{"compound": "HfTaSe4", "space_group": "P-3m1", "method": "rev-vdW-DF2", "enthalpy of formation [eV/atom]": -1.04}
{"compound": "In6PAs4Sb", "space_group": "No. 146", "method": "PET-OMAD-S (machine-learned potential)", "enthalpy of formation [eV/atom]": -0.17}
{"compound": "Fe2Ni", "space_group": "No. 164", "method": "r²SCAN", "remark": "doubtful: it includes the strain energy of another functional's geometry", "enthalpy of formation [eV/atom]": 0.04}
{"compound": "AuGaGeTe4", "space_group": "No. 40", "method": "GGA-PBE", "enthalpy of formation [eV/atom]": -0.10}
{"compound": "Ag2In", "space_group": "No. 194", "method": "PET-MAD-S 1.6 (machine-learned potential)", "enthalpy of formation [eV/atom]": 0.00}
{"compound": "SrMnGe2O7", "space_group": "No. 63", "method": "PBE+U", "enthalpy of formation [eV/atom]": -2.15}
{"compound": "Zr2CH", "space_group": "No. 166", "method": "rVV10", "enthalpy of formation [eV/atom]": -0.69}
{"compound": "HfSiO4", "space_group": "Cmmm", "method": "MACE-MPA-0 (machine-learned potential)", "enthalpy of formation [eV/atom]": -3.10, "experiment": "HfSiO4 (hafnon (zircon structure), I41/amd): formation enthalpy -2050.6 kJ/mol (298 K, drop solution calorimetry)"}
{"compound": "SnHg4SeTe4", "space_group": "No. 160", "method": "rev-vdW-DF2", "enthalpy of formation [eV/atom]": -0.11}
{"compound": "SnGeSc4Se4Te4", "system": "sheet", "method": "GGA-PBEsol", "enthalpy of formation [eV/atom]": -1.07}
{"compound": "Hf5Nb3N8", "space_group": "P2/m", "method": "GGA-PBE", "enthalpy of formation [eV/atom]": -1.50}
{"compound": "TiNb2MoN4", "space_group": "No. 156", "method": "GGA-PBE", "enthalpy of formation [eV/atom]": -1.02}
{"compound": "CsCl-type caesium bromide", "method": "rSCAN", "enthalpy of formation [eV/atom]": -2.07, "experiment": "formation enthalpy -2.1 eV/atom (CsCl type)"}
{"compound": "Ca3SiSe", "space_group": "P3m1", "method": "RPBE", "remark": "doubtful: it includes the strain energy of another functional's geometry", "enthalpy of formation [eV/atom]": -0.77}
{"compound": "melilite-type Sr2MnGe2O7", "method": "PBE+U", "enthalpy of formation [eV/atom]": -2.62}
{"compound": "Hf2TaC3", "space_group": "No. 12", "system": "C2/m order with 50% unlike pairs", "method": "MACE-MPA-0 (machine-learned potential)", "enthalpy of formation [eV/atom]": -0.94}
{"compound": "TiGeO4", "space_group": "No. 113", "method": "r²SCAN", "enthalpy of formation [eV/atom]": -2.57}
{"compound": "IrCuAl2", "space_group": "No. 123", "method": "vdW-DF", "remark": "doubtful: it includes the strain energy of another functional's geometry", "enthalpy of formation [eV/atom]": -0.53}
{"compound": "W2RuIrO8", "space_group": "No. 35", "method": "revTPSS", "remark": "doubtful: it includes the strain energy of another functional's geometry", "enthalpy of formation [eV/atom]": -1.34}
{"compound": "B8N7P", "space_group": "No. 42", "method": "vdW-DF-cx", "remark": "doubtful: it includes the strain energy of another functional's geometry", "enthalpy of formation [eV/atom]": -1.07}
{"compound": "Ta2Nb2VMoN6", "space_group": "No. 174", "method": "GGA-PBEsol", "enthalpy of formation [eV/atom]": -1.14}
{"compound": "Ni3O4", "space_group": "No. 227", "method": "r²SCAN", "remark": "doubtful: it includes the strain energy of another functional's geometry", "enthalpy of formation [eV/atom]": -0.93}
{"compound": "Al3Sn", "space_group": "No. 12", "method": "GGA-PBEsol", "enthalpy of formation [eV/atom]": 0.12}
{"compound": "La2TiBiO6", "space_group": "No. 123", "method": "r²SCAN", "remark": "doubtful: it includes the strain energy of another functional's geometry", "enthalpy of formation [eV/atom]": -2.57}